First-principles data

According to RPBE//rev-vdW-DF2, HCOOH* → HCOO* + H* on Mo(110) precovered with 5.3 Br/nm² (periodic surface cell of 1.12 square nanometres) (remark: the layer rearranges into a higher form than its reference, and a lower one may exist; the reactant is unbound in this method, so this means little) has a barrier height from the adsorbed reactant to the transition state of 0.18 eV.
At the RPBE//rev-vdW-DF2 level, AlBr2I* → AlBr2* + I* on the Al-terminated Al3Ta(110) surface shows a barrier height from the adsorbed reactant to the transition state of 0.28 eV and an ETS relative to the gas-phase reactant of -1.25 eV.
According to rev-vdW-DF2, the reaction SiClI3* → SiI3* + Cl* on Si-terminated ZrSi2(021) (axes c < a < b) (remark: this method missed its lab check; the path may rise further; only an estimate, as no saddle converged) has a barrier height from the adsorbed reactant to the transition state of 0.00 eV and an ETS relative to the gas-phase reactant of -0.91 eV.
At the r2SCAN+rVV10//rev-vdW-DF2 level, the reaction SiBrCl2* → SiBrCl* + Cl* on Si-terminated TiSi(210) (axes b < c < a) (remark: the same calculation in rev-vdW-DF2 missed its lab check) shows a barrier height from the adsorbed reactant to the transition state of 0.18 eV.
At the r2SCAN+rVV10//rev-vdW-DF2 level, the reaction Ti(N(CH3)2)3* → Ti(N(CH3)2)2* + N(CH3)2* on Al-terminated γ-TiAl(110) (remark: the same calculation in rev-vdW-DF2 missed its lab check; the energy of spin polarization is rev-vdW-DF2's; the program warned about an electronic state; the slab's lower magnetic state isn't used) shows a barrier height from the adsorbed reactant to the transition state of 1.14 eV.
According to optB88-vdW//rev-vdW-DF2, dissociation of adsorbed Ir(cyclo[CCHCHCHCH])(CH2CHCHCH2) into Ir(CH2CHCHCH2)* and cyclo[CCHCHCHCH]* on Ir(211) (remark: the same calculation in rev-vdW-DF2 missed its lab check) has a barrier height from the adsorbed reactant to the transition state of 1.29 eV.
According to RPBE//rev-vdW-DF2, the elementary step Ti(HBr)NBr2* → TiNBr2* + HBr* on TiN(100) with mixed N/Ti termination (remark: a bond is so stretched that an adsorbate may be little more than its pieces; freeing the products takes more than this barrier; a reactant or product has no intact minimum; the top lies below the separated reactants or products) has a barrier height from the adsorbed reactant to the transition state of -0.05 eV.
At the optB88-vdW//rev-vdW-DF2 level, CH3OH* → CH2OH* + H* on the Si-terminated Mo5Si3(110) surface (remark: the same calculation in rev-vdW-DF2 missed its lab check) shows a barrier height from the adsorbed reactant to the transition state of 1.04 eV and an ETS relative to the gas-phase reactant of 0.37 eV.
According to rev-vdW-DF2, the bond scission of adsorbed CH3C(CH2)N that gives CH3C(CH)N* and H* on nickel (111) (remark: this method missed its lab check) has a barrier height from the adsorbed reactant to the transition state of 0.54 eV.
At the RPBE//rev-vdW-DF2 level, CHNH2* dissociation into CNH2* and H* on the Si-terminated C49-TiSi2(021) surface (a < c < b) shows a barrier height from the adsorbed reactant to the transition state of 0.95 eV.
According to rev-vdW-DF2, the reaction SiH2N(C(CH3)(NCH(CH3)2))(CH(CH3)2)* → iPr-amd* + SiH2* on Si-terminated NiSi2(111) (iPr-amd: N,N'-diisopropylacetamidinate) (remark: this method missed its lab check) has a barrier height from the adsorbed reactant to the transition state of 0.75 eV.
According to RPBE//rev-vdW-DF2, CHCCHO(ads) → HCO(ads) + CHC(ads) on Co(0001) has a barrier height from the adsorbed reactant to the transition state of 0.77 eV and an ETS relative to the gas-phase reactant of -1.20 eV.
According to r2SCAN+rVV10//rev-vdW-DF2, the reaction Mo(HCl)(NH2)Cl3* → Mo(NH2)Cl3* + HCl* on Mo/N-terminated β-Mo2N(001) (remark: the same calculation in rev-vdW-DF2 missed its lab check; may include the slab's own magnetism) has a barrier height from the adsorbed reactant to the transition state of 0.25 eV.
At the rev-vdW-DF2 level, the reaction RuCp2* → Ru(cyclo[CCHCHCHCH])(Cp)* + H* on Al-terminated RuAl(100) precovered with 5.0 C2H5 per nm² (periodic surface cell of 1.61 square nanometres) (remark: this method missed its lab check on clean surfaces' barriers) shows a barrier height from the adsorbed reactant to the transition state of 2.05 eV, an ETS relative to the gas-phase reactant of 1.58 eV and a ΔΔE_TS (covered − clean, each vs. gas phase) of 1.17 eV.
At the r2SCAN+rVV10//rev-vdW-DF2 level, SiHBr3* → SiBr3* + H* on the Si-terminated Mo3Si(110) surface (remark: the same calculation in rev-vdW-DF2 missed its lab check; the barrier may be too low, as DFT didn't follow the whole path; it probably has a faster way to split) shows a barrier height from the adsorbed reactant to the transition state of 0.49 eV and an ETS relative to the gas-phase reactant of -0.15 eV.
At the RPBE//rev-vdW-DF2 level, CH3CHCH2* → CH3CHCH* + H* on Co/Si-terminated CoSi2(110) (remark: the barrier may be too low, as DFT didn't follow the whole path) shows a barrier height from the adsorbed reactant to the transition state of 1.07 eV and an ETS relative to the gas-phase reactant of 0.46 eV.
According to RPBE//rev-vdW-DF2, the loss of CH3 from AlH(CH3)2* to give AlH(CH3)* + CH3* on Al-terminated θ-CuAl2(001) already covered by 6.8 CH3 per nm² (periodic surface cell of 1.46 square nanometres) (remark: the surface itself rearranges; the layer rearranges into a higher form than its reference, and a lower one may exist; the saddle has no imaginary mode on a rigid slab; the reactant is unbound in this method, so this means little) has a barrier height from the adsorbed reactant to the transition state of 0.63 eV.
According to r2SCAN+rVV10//rev-vdW-DF2, the reaction CH3C(O)2CHC(CH3)O* → acac* + O* on Ru(10-15) (acac: acetylacetonate) (remark: the same calculation in rev-vdW-DF2 missed its lab check) has a barrier height from the adsorbed reactant to the transition state of 0.73 eV.
At the rev-vdW-DF2 level, the bond scission of adsorbed CH3C(O)2CHC(CH3)O that gives CH3C(O)2CHC(CH2)O* and H* on rhodium (211) (remark: this method missed its lab check) shows a barrier height from the adsorbed reactant to the transition state of 0.31 eV.
According to rev-vdW-DF2, the reaction Al(N(CH3)2)(Cp)* → Al(N(CH3)2)* + (Cp)* on Al/Sc-terminated Al3Sc(111) (remark: this method missed its lab check) has a barrier height from the adsorbed reactant to the transition state of 0.50 eV.
At the r2SCAN+rVV10//rev-vdW-DF2 level, cleavage of fluorine from surface-bound SiF3I, with SiF2I and F both staying adsorbed, on tetragonal MoSi2(112) terminated by silicon (remark: the same calculation in rev-vdW-DF2 missed its lab check; only an estimate, as no saddle converged) shows a barrier height from the adsorbed reactant to the transition state of 0.73 eV and an ETS relative to the gas-phase reactant of 0.33 eV.
At the r2SCAN+rVV10//rev-vdW-DF2 level, the reaction Al(Me-amd)I2* → Al(Me-amd)I* + I* on Al/Co-terminated CoAl(110) (Me-amd: N,N'-dimethylacetamidinate) (remark: the same calculation in rev-vdW-DF2 missed its lab check; an adsorbate has partly split; the slab's lower magnetic state isn't used) shows a barrier height from the adsorbed reactant to the transition state of 0.21 eV.
At the optB88-vdW//rev-vdW-DF2 level, NHNH* → NHN* + H* on Hf/N-terminated HfN(100) (remark: the same calculation in rev-vdW-DF2 missed its lab check; the program warned about an electronic state) shows a barrier height from the adsorbed reactant to the transition state of 1.30 eV and an ETS relative to the gas-phase reactant of -1.92 eV.
At the rev-vdW-DF2 level, CH3N(CH3)CCH2* → CH3N(CH3)CCH* + H* on Al/Ni-terminated NiAl(110) (remark: this method missed its lab check) shows a barrier height from the adsorbed reactant to the transition state of 0.82 eV.
According to r2SCAN+rVV10//rev-vdW-DF2, NH2* → NH* + H* on the Al-terminated Al3Ti(110) surface (remark: the same calculation in rev-vdW-DF2 missed its lab check) has a barrier height from the adsorbed reactant to the transition state of 0.96 eV.
According to rev-vdW-DF2, the carbon-depositing step CCO* → CO* + C* on the (111) face of platinum (remark: this method missed its lab check) has a barrier height from the adsorbed reactant to the transition state of 0.84 eV.
According to RPBE//rev-vdW-DF2, the reaction CH3NH* → CH3* + NH* on Cu(111) has a barrier height from the adsorbed reactant to the transition state of 1.77 eV.
According to RPBE//rev-vdW-DF2, the reaction Al(CH3)2(Cp)* → Al(CH3)(Cp)* + CH3* on Al/Rh-terminated RhAl(110) has a barrier height from the adsorbed reactant to the transition state of 0.18 eV and an ETS relative to the gas-phase reactant of -0.34 eV.
According to optB88-vdW//rev-vdW-DF2, the elementary step CoH(PF3)4* → CoH(PF3)3* + PF3* on CoSi(100) with mixed Co/Si termination (remark: the same calculation in rev-vdW-DF2 missed its lab check; only an estimate, as no saddle converged) has a barrier height from the adsorbed reactant to the transition state of 0.47 eV and an ETS relative to the gas-phase reactant of -0.48 eV.
According to r2SCAN+rVV10//rev-vdW-DF2, SiCl3I* → SiCl3* + I* on the Si-terminated TaSi2(10-12) surface (remark: the same calculation in rev-vdW-DF2 missed its lab check) has a barrier height from the adsorbed reactant to the transition state of 0.33 eV and an ETS relative to the gas-phase reactant of -0.17 eV.